Computed values

When CuHg$_2$InSe$_4$ (space group Cm) is calculated with BLYP+U, the calculated VBM–CBM gap is 0.00 eV. We ran DFT (r2SCAN) on Ge$_3$Hf$_5$ (space group P6$_3$/mcm) (4 GPa) and found that its cell volume per atom is 18.4 Å^3/atom.